Simulation summary

| Crystal | System | Method | Remark | W 4f7/2 core-level binding energy (CLBE, Fermi-level reference, aligned to one measured peak) [eV] | XPS chemical shift of W 4f7/2 from the substrate component [eV] | Initial-state contribution to the W 4f7/2 core-level shift relative to the substrate peak [eV] | Core-hole screening contribution to the W 4f7/2 BE shift relative to the substrate signal [eV] |
|---|---|---|---|---|---|---|---|
| uncovered (110) face of tungsten | surface W atom (bonded to H and 10 W; level with the adsorbate-free surface's top heavy atom; one of 2 alike) beside the adsorbed product of the step AlHMe2 → AlMe2* + H*, areal coverage of 0.88 per square nanometer | r2SCAN ΔSCF on r2SCAN+rVV10 geometries | its lab check passed, but had no case like this; the product may have lower forms | 31.21 | -0.18 | -0.02 | -0.16 |